First-principles data

formula	system	theory	remark	thermodynamic threshold (T = 0 K) [eV]
ionizing collision of an electron with a free GeHCl₂ molecule producing GeCl₂ + H⁺ + 2e	-	CCSD(T)//ωB97X-D3(BJ)	not checked against measurements	14.89
the gas-phase dissociative electron attachment e⁻ + GaCp → Ga⁻ + Cp	-	ωB97M-V//ωB97X-D3(BJ)	not checked against measurements; an atom's spin-orbit lowering may be too small	3.43
the gas-phase ion-pair formation e⁻ + Rh(hfac)(C2H4)2 → Rh(C2H4)2⁺ + hfac⁻ + e⁻	hfac: hexafluoroacetylacetonato	PBE0-D3(BJ)//ωB97X-D3(BJ)	not checked against measurements; a ground state's spin is unsure	6.90
gas-phase dissociative electron attachment e⁻ + GaPhCl2 → GaPhCl + Cl⁻	-	r2SCAN-D4//ωB97X-D3(BJ)	not checked against measurements	0.80
gas-phase dissociative ionization e⁻ + Ru(EtCp)Me(CO) → RuMe(CO) + EtCp⁺ + 2 e⁻	-	r2SCAN-D4//ωB97X-D3(BJ)	not checked against measurements; a ground state's spin is unsure	11.40
Cl⁻ formation from gaseous CCl₂Br₂ by electron-induced ion-pair dissociation, leaving CClBr₂⁺	-	CCSD(T)//ωB97X-D3(BJ)	not checked against measurements	7.27
ionizing collision of an electron with a free SiFBr molecule producing SiBr + F⁺ + 2e	-	ωB97M-V//ωB97X-D3(BJ)	not checked against measurements	23.77
the gas-phase ion-pair formation e⁻ + WOCl4(PMe3) → WOCl3(PMe3)⁺ + Cl⁻ + e⁻	-	B2GP-PLYP-D3(BJ)//ωB97X-D3(BJ)	not checked against measurements	6.08